Simulation summary

cubic V$_4$PdAu$_3$Ni$_{16}$ [P-43m] by r²SCAN → mixing enthalpy with respect to F-43m VPdNi$_4$ and F-43m VAuNi$_4$ -3.353 meV per atom